crystal  space group  method  result
Cs2MgTe2  Ibam  r²SCAN  mean atomic volume 45.6 Å³ per atom
Na2RuONBr5  Pnma  HSE06  computed energy band gap 3.08 eV